DFT results

B2Bi2CaO7 (Pnma, No. 62)
functional: r²SCAN+rVV10
number of electrons in occupied 6s states per Bi atom: 1.7
VBM-referenced center of mass of the occupied Bi 6s partial DOS: -7.98 eV
number of electrons in occupied 6p states per Bi atom: 1.4
VBM-referenced center of mass of the occupied Bi 6p partial DOS: -3.29 eV
number of electrons in occupied 2p states per B atom: 1.0
VBM-referenced center of mass of the occupied B 2p partial DOS: -4.39 eV